DFT results

## low-density amorphous InGaZnO4 (5.24 g/cm³), O vacancy (charge +1; the missing O was bonded to 1 In, 1 Ga and 1 Zn; nearest metals Ga at 1.7 Å, In at 2.2 Å, Zn at 3.0 Å, Zn at 3.4 Å and Zn at 3.8 Å)
HSE06 on r²SCAN geometries results
remark: not checked against measurements; a learned potential made the glass; this form is never the stable one in HSE06
standard deviation of the whole ESR pattern from In, Ga and H hyperfine splittings: 90.9 mT
standard deviation of the whole ESR pattern from In, Ga and H hyperfine splittings (without the nucleus that adds most): 58.7 mT
participation ratio of the spin (as a share of a cell of about 170 atoms): 0.034